Relaxed structures from a DFT study of the aqueous oxidation of the Ge-H bond of Ge(GeH3)3-H (a cluster model of germanium) by H2O2 with F⁻; 3 further explicit waters, its parts already together, one-step oxidation

They can include metastable forms and fragments. Learned potentials proposed many of the starting structures.

The reactants' complex (1 F, 4 Ge, 18 H and 5 O atoms, charge -1, singlet), relaxed in B3LYP-D4 in a continuum of water:
28
pbc="F F F"
Ge -0.501 -1.408 -2.394
Ge 0.933 -0.79 -0.524
Ge 2.136 -2.732 0.322
Ge 2.482 0.966 -1.193
H 0.043 -0.247 0.61
O 0.059 2.759 1.147
O -1.078 3.06 1.987
F -2.07 0.773 2.454
O -2.916 0.348 0.049
O -0.446 -1.073 3.338
O -1.293 2.202 -1.125
H -1.774 -2.128 -1.896
H -0.941 -0.159 -3.189
H 0.239 -2.354 -3.364
H 1.157 -3.84 0.768
H 3.015 -2.356 1.535
H 3.055 -3.318 -0.77
H 3.498 0.422 -2.222
H 3.274 1.508 0.017
H 1.732 2.146 -1.846
H -0.369 2.582 0.263
H -1.453 2.144 2.204
H -2.664 -0.552 -0.207
H -2.599 0.453 0.993
H -1.057 -0.368 2.99
H 0.131 -1.28 2.589
H -0.705 1.756 -1.755
H -1.888 1.486 -0.779

The products' complex (1 F, 4 Ge, 18 H and 5 O atoms, charge -1, singlet), relaxed in B3LYP-D4 in a continuum of water:
28
pbc="F F F"
Ge -2.847 0.167 -0.088
Ge -0.591 -0.061 -1.003
Ge -0.123 1.51 -2.808
Ge 0.017 -2.363 -1.56
H -0.037 1.976 1.001
O 0.577 0.489 0.327
O -0.453 2.749 1.462
F 0.402 -1.028 2.379
O 3.08 -0.261 -0.469
O 2.68 -2.147 1.683
O -0.879 0.896 3.636
H -3.147 1.647 0.233
H -2.996 -0.656 1.207
H -3.887 -0.332 -1.113
H -1.038 1.216 -4.014
H -0.376 2.958 -2.337
H 1.346 1.388 -3.26
H 1.463 -2.42 -2.096
H -0.93 -2.906 -2.651
H -0.086 -3.275 -0.321
H 0.498 -0.115 1.131
H -1.322 2.837 1.041
H 2.188 0.084 -0.209
H 2.909 -0.775 -1.273
H 1.818 -1.759 1.987
H 2.935 -1.572 0.932
H -0.797 1.615 2.978
H -0.404 0.137 3.206
